Simulation summary

Cu3 P1 S2 Se2 (space group No. 31), (110) facet
functional: r²SCAN
surface energy: 0.2 J/m2

K2 O2 Sn1 (space group No. 2), (011) facet
functional: r²SCAN+rVV10
surface energy: 0.2 J/m2